DFT results

Ga2NiSc (No. 63) by DFT-r2SCAN -> unscreened intraband plasma energy 4.16 eV, lowest bare plasma energy over all polarisations 3.51 eV, lowest volume plasmon energy Ep 14.87 eV, localized surface plasmon resonance quality factor −ε1/ε2 at 633 nm 0.11, absorptance averaged over the solar spectrum in the opaque limit 45 %, light transmittance τv of a 10 nm layer 25 %
InGa2Sn (Cmcm) by DFT-r2SCAN -> unscreened intraband plasma energy 7.36 eV, lowest bare plasma energy over all polarisations 6.71 eV, lowest volume plasmon energy Ep 12.80 eV, localized surface plasmon resonance quality factor −ε1/ε2 at 633 nm 1.4, absorptance averaged over the solar spectrum in the opaque limit 15 %, light transmittance τv of a 10 nm layer 9 %